DFT results

- molybdenum [Im-3m], (100) cleavage through a layer of substitutional W on Mo sites, W areal density 2.52 nm⁻², i.e. 1 per 4 in-plane primitive cells, uncharged cell, interlayer spacing 1.58 Å at the cut: RPBE on rescaled r2SCAN geometries (remark: not checked against measurements; may be of another magnetic state) change in the work of rigid separation from the pure host value, per tungsten atom 0.48 eV, maximum traction under rigid separation (estimated at the r2SCAN peak-traction opening) 38.4 GPa, relative change in peak traction compared with the pure crystal, estimated at the r2SCAN peak opening 3.2 %
- ruthenium [P63/mmc], (0001) cleavage through a layer of substitutional W on Ru sites, W areal density 3.95 nm⁻², i.e. 1 per 4 in-plane primitive cells, uncharged cell, interlayer spacing 2.13 Å at the cut: r2SCAN+rVV10 on r2SCAN geometries (remark: not checked against measurements) change in the work of rigid separation from the pure host value, per tungsten atom 0.22 eV, maximum traction under rigid separation (estimated at the r2SCAN peak-traction opening) 43.0 GPa, relative change in peak traction compared with the pure crystal, estimated at the r2SCAN peak opening 2.4 %